crystal; system; method; remark; result
a-Al2O3 with an OH site density of 7.2 sites/nm²; "reaction Mo(C6H6)2 → Mo(C6H6)* + C6H6 at a full inhibitor layer of bis(dimethylamino)dimethylsilane (bound by SiMe2(NMe2)2 + H* → SiC4H12N* + C2H7N; 1.8 per nm²), less one molecule per cell,, lateral cell area 1.11 nm², under 10 Pa of gas"; transition-state theory on r2SCAN+rVV10; "not checked against measurements; from a constrained structure, not a true saddle; one patch of a glass that a learned potential made; the slab has a lower form; the true top may be higher; with estimated vibrations"; "Arrhenius activation energy for reaction from the adsorbed state (250 °C) 0.98 eV; log10 of the attempt frequency for reaction from the adsorbed state in s⁻¹ at 250 °C 13.5; log10 of the rate constant from the adsorbed state in s⁻¹ at 250 °C 4.1"
clean (0001) surface of ruthenium; "reaction [C2H3O2]* + HfCl4 → Cl* + [C2H3O2]HfCl3* at a full inhibitor layer of acetic acid (bound by AcOH → C2H3O2* + ½ H2; 7.6 per nm²), lateral cell area 1.57 nm², under 10 Pa of gas"; transition-state theory on optB88-vdW//r2SCAN+rVV10; "not checked against measurements; with estimated vibrations"; "Arrhenius activation energy for reaction from the adsorbed state (250 °C) 1.55 eV; log10 of the rate constant from the adsorbed state in s⁻¹ at 250 °C -3.0; log10 of the reactive sticking coefficient at 250 °C -16.0"
non-crystalline Si3N4 with 4.3 surface NH2 and 4.3 surface NH per square nanometer; "reaction [C5H7O2]* + MoCl5 → Cl* + [C5H7O2]MoCl4 at a full inhibitor layer of acetylacetone (enol) (bound by Hacac + NH2* → C5H7O2* + NH3; 3.4 per nm²), lateral cell area 1.16 nm², under 10 Pa of gas"; transition-state theory on r2SCAN+rVV10; "not checked against measurements; a higher saddle may lie on the way; from a constrained structure, not a true saddle; its edge-sharing tetrahedra may be unusually reactive; one patch of a glass that a learned potential made; the slab has a lower form; with estimated vibrations"; "Arrhenius activation energy for reaction from the adsorbed state (400 °C) 4.12 eV; log10 of the attempt frequency for reaction from the adsorbed state in s⁻¹ at 400 °C 13.2; log10 of the rate constant from the adsorbed state in s⁻¹ at 400 °C -17.7; decadic logarithm of the reverse reaction rate constant, k in s⁻¹, at 400 °C -7.9; log10 of the reactive sticking coefficient at 400 °C -25.9"
model SiOCH: methylated a-SiO2, 2.8 Si-CH3 nm⁻², 1.4 OH nm⁻²; "reaction [C4H10O3Si]H* + RuO4 → [C4H10O3Si]ORuO2(OH)* at a full inhibitor layer of butyltrihydroxysilane (bound by Si(nBu)(OH)3 → SiC4H11O3* + H*; 2.8 per nm²), lateral cell area 1.45 nm², under 10 Pa of gas"; transition-state theory on ωB97M-V//r2SCAN+rVV10; "not checked against measurements; an unconfirmed saddle; its electronic state is in doubt; one patch of a glass that a learned potential made; the slab may have a lower form; with estimated vibrations"; "Arrhenius activation energy for reaction from the adsorbed state (250 °C) 1.02 eV; log10 of the rate constant from the adsorbed state in s⁻¹ at 250 °C 2.6; decadic logarithm of the reverse reaction rate constant, k in s⁻¹, at 250 °C -11.7; log₁₀ of the forward reaction rate per surface site (s⁻¹) at 250 °C, back reaction ignored -4.8"
clean (110) surface of tungsten; "reaction Hf(NMe2)4 → C8H23HfN4* + H* (by C-H scission; Hf(NMe2)4 = tetrakis(dimethylamido)hafnium) at a full inhibitor layer of methoxytrimethylsilane (bound by SiMe3(OMe) → SiC4H11O* + ½ H2; 2.7 per nm²), less one molecule per cell,, lateral cell area 1.48 nm², under 10 Pa of gas"; transition-state theory on optB88-vdW//r2SCAN+rVV10; "not checked against measurements; its electronic state is in doubt; with estimated vibrations"; "Arrhenius activation energy for reaction from the adsorbed state (250 °C) 0.67 eV; log10 of the rate constant from the adsorbed state in s⁻¹ at 250 °C 2.1"
TiN(111) + 1 ML O (next-layer N sites) + 1/3 ML H (on O); "reaction O-H* + MoCl5 → O-MoCl4* + HCl at a full inhibitor layer of trimethoxy(propyl)silane (bound by Si(nPr)(OMe)3 + H* → SiC5H13O2* + CH4O; 1.8 per nm²), lateral cell area 1.62 nm², under 10 Pa of gas"; transition-state theory on r2SCAN+rVV10; "not checked against measurements; each molecule is taken to wait as the bound ion; from a constrained structure, not a true saddle; the adsorbed precursor is ionized, so this holds only at about one per cell; with estimated vibrations"; "Arrhenius activation energy for reaction from the adsorbed state (400 °C) 0.80 eV; log10 of the attempt frequency for reaction from the adsorbed state in s⁻¹ at 400 °C 13.4; log10 of the rate constant from the adsorbed state in s⁻¹ at 400 °C 7.4"
clean NiSi(010) (Pnma setting, b the shortest axis); reaction MoOCl4 → MoOCl3* + Cl*, lateral cell area 1.13 nm², under 10 Pa of gas; transition-state theory on rev-vdW-DF2//r2SCAN+rVV10; "this method missed its lab check on sticking probabilities; a structure isn't fully relaxed; the path was followed in a higher electronic state; the slab has a lower form"; "Arrhenius activation energy for reaction from the adsorbed state (250 °C) 0.05 eV; log10 of the rate constant from the adsorbed state in s⁻¹ at 250 °C 11.8; decadic logarithm of the reverse reaction rate constant, k in s⁻¹, at 250 °C 7.3; log₁₀ of the forward reaction rate per surface site (s⁻¹) at 250 °C, back reaction ignored 4.2"
a-HfO2 with an OH site density of 6.7 sites/nm²; "reaction [C5H7O2]* + Hf(MeCp)2Me(OMe) → Me* + [C5H7O2]Hf(MeCp)2(OMe)* (Hf(MeCp)2Me(OMe) = methoxo(methyl)bis(methylcyclopentadienyl)hafnium) at a full inhibitor layer of acetylacetone (enol) (bound by Hacac + OH* → C5H7O2* + H2O; 3.3 per nm²), lateral cell area 1.19 nm², under 10 Pa of gas"; transition-state theory on r2SCAN+rVV10; "not checked against measurements; an unconfirmed saddle; one patch of a glass that a learned potential made; with estimated vibrations"; "Arrhenius activation energy for reaction from the adsorbed state (250 °C) 2.10 eV; log10 of the attempt frequency for reaction from the adsorbed state in s⁻¹ at 250 °C 10.8; log10 of the rate constant from the adsorbed state in s⁻¹ at 250 °C -9.4; log₁₀ of the forward reaction rate per surface site (s⁻¹) at 250 °C, back reaction ignored -18.0"
Cl/Si0.5Ge0.5(100)-(2×1) (two Cl per dimer, one on each atom); reaction Cl* + B2H6 → H* + B2H5Cl, lateral cell area 1.22 nm², under 10 Pa of gas; transition-state theory on ωB97M-V//r2SCAN+rVV10; "r2SCAN+rVV10 missed its lab check on sticking probabilities; a lower path may exist; one random arrangement of the alloy"; "Arrhenius activation energy for reaction from the adsorbed state (250 °C) 1.84 eV; log10 of the rate constant from the adsorbed state in s⁻¹ at 250 °C -6.6; decadic logarithm of the reverse reaction rate constant, k in s⁻¹, at 250 °C -2.4; log10 of the reactive sticking coefficient at 250 °C -19.7"
hydroxylated monoclinic ZrO2(-111), with 4.5 bridging OH per nm²; reaction O-H* + MoO2Br2 → O-MoO2Br* + HBr, 1.33 nm² cell, gas at 10 Pa; transition-state theory on r2SCAN+rVV10; "this method missed its lab check on sticking probabilities; includes a rearrangement of the surface; the adsorbed molecule has a nearly broken bond; with estimated vibrations"; "Arrhenius activation energy for reaction from the adsorbed state (250 °C) 0.52 eV; log10 of the attempt frequency for reaction from the adsorbed state in s⁻¹ at 250 °C 11.8; log10 of the rate constant from the adsorbed state in s⁻¹ at 250 °C 6.7"
clean Si(100)-p(2×2) with buckled dimers; reaction SiH4 → SiH3* + H*, lateral cell area 1.18 nm², under 10 Pa of gas; transition-state theory on r2SCAN+rVV10; "this method missed its lab check on sticking probabilities; a lower path may exist"; "Arrhenius activation energy for reaction from the adsorbed state (250 °C) 0.23 eV; log10 of the attempt frequency for reaction from the adsorbed state in s⁻¹ at 250 °C 12.2; log10 of the rate constant from the adsorbed state in s⁻¹ at 250 °C 10.0; decadic logarithm of the reverse reaction rate constant, k in s⁻¹, at 250 °C -6.9; log10 of the reactive sticking coefficient at 250 °C -1.6"